Calculated properties

crystal; system; method; result
alpha-Ga₂O₃; Pdᵢ defect; HSE06; "Pd–O nearest-neighbour bond length for charge +3 1.99 angstrom; Pd–O nearest-neighbour bond length for charge +2 2.13 angstrom; Pd–O nearest-neighbour bond length for charge +1 2.16 angstrom; Pd–O nearest-neighbour bond length for charge 0 2.05 angstrom"
α-quartz GeO₂; Pd_{Ge} defect; HSE06; "Pd–O nearest-neighbour bond length for charge +3 1.84 angstrom; distance of the Pd atom from the lattice site, charge +3 1.64 angstrom; Pd–O nearest-neighbour bond length for charge 0 1.88 angstrom; distance of the Pd atom from the lattice site, charge 0 0.15 angstrom; Pd–O nearest-neighbour bond length for charge -1 1.93 angstrom; distance of the Pd atom from the lattice site, charge -1 0.53 angstrom"